Calculations on an In atom (bonded to 6 O at 2.10 to 2.37 Å) in amorphous InGaZnO4 (cooled at 3 K/ps) (defect-free, quenched sample 3) with r2SCAN with semicore states (remark: such values missed their lab check, which had only other elements; a learned potential made the glass) yield a quadrupole coupling C_Q of ¹¹⁵In of 189 MHz.